GGA-PBEsol predicts that Y3Zn2Ga4 in C2/m has a density of states within about 0.4 eV of the Fermi level of 0.507 states/eV per atom.
GGA-PBEsol predicts that YAgSSe in R-3m, #166 has a calculated band gap of 1.48 eV.